Simulation summary

According to r²SCAN, charge-compensated Gd-doped tetragonal ZrO2 (P42/nmc) with Gd on 12.5% of cation sites and vacancies on 3.12% of O sites (clamped to the polar phase's (111) plane at -2% biaxial strain, in its own lowest orientation, one quasi-random Zr28Gd4O62 cell) (remark: the same calculation in r2SCAN+rVV10 missed its lab check) has an energy relative to the antipolar Pbca film of -44.2 meV per formula unit.